Computed values

clean TiN(100), reaction Co(CO)3(NO) → O* + C3CoNO3* at a full inhibitor layer of aniline (bound by aniline → C6H6N* + ½ H2; 4.5 per nm²), 1.78 nm² surface unit cell / r²SCAN+rVV10 / net Bader charge of the reacting Ti atom at the TS 1.98 e / net Bader charge of the reacting N atom at the TS -0.82 e / net Bader charge of the reacting O atom at the TS -0.87 e